HSE06-D3//r2SCAN+rVV10 run on HCl adsorbed on chlorinated rutile TiO2(110), with 2.6 terminal Cl and 2.6 bridging Cl per nm², coverage 0.87 per nm², intact (remark: not checked against measurements; depends on the slab's thickness) finished: adsorption energy E_ads (negative = exothermic) = -0.69 eV
RPBE//rev-vdW-DF2 run on N₂H₄* on Mo(110) with C5H5 preadsorbed at 1.7 nm⁻², lateral cell area: 1.75 nm² (remark: the same calculation in rev-vdW-DF2 missed its lab check on clean surfaces) finished: E_ads (negative if bound) = -0.49 eV